Simulation summary

In3GaSb4 (I-42m) by r²SCAN (remark: without LO-TO splitting) -> highest-frequency Γ mode without LO–TO splitting 203 cm-1
Pt5Zr (Cmmm) by r²SCAN -> theoretical density 18.45 g/cc, average nearest-neighbor distance 2.788 Å, unit cell dimension a 3.958 Å, unit cell dimension b 12.06 Å, c lattice constant 4.022 Å, avg. NN distance at the Zr site (12 neighbors) 2.819 Å
AuRbTeSe2 (C2/c) by DD-r²SCANH -> computed electronic band gap 2.03 eV
TiHfMg2O6 (R3) by MS0 -> heat of formation -3.30 eV per atom
BeRb3KP2 (R3m) by r²SCAN+D3(BJ)-ATM (remark: doubtful) -> orientationally averaged effective hole mass (harmonic average) 2.261 m_e
ZrHfS4 (P2/m) by LDA (VWN) -> computed electronic band gap 0.73 eV
Ir3Ti2Sr (P4/mmm), constrained to the LaTi2Ir3 lattice by r²SCAN -> min. optical phonon freq. at Γ (imag. as negative) 63.91 cm-1
γ′-trinickel aluminide (Pm-3m), (001) in-plane biaxial strain of +1.6%, no out-of-plane cell relaxation by MS0 -> magnetization M 0.26 μB/atom; vs experiment: unstrained Ni3Al (L12, Pm-3m): saturation moment per atom = 0.0575 μB
K2PbSe2O8 (R-3m), -2.4% biaxial strain in the (11-20) plane, other dimensions held by r²SCAN (remark: without LO-TO splitting) -> highest-frequency Γ mode without LO–TO splitting 906 cm-1
V2In (I4/mmm) by TM -> computed electronic band gap 0.00 eV
HfBi2PbO6 (R3) by B3PW91 -> computed electronic band gap 3.76 eV
VSi (P213), constrained to the CrSi lattice by r²SCAN -> average nearest-neighbor distance 2.308 Å, avg. NN distance at the V site (13 neighbors) 2.608 Å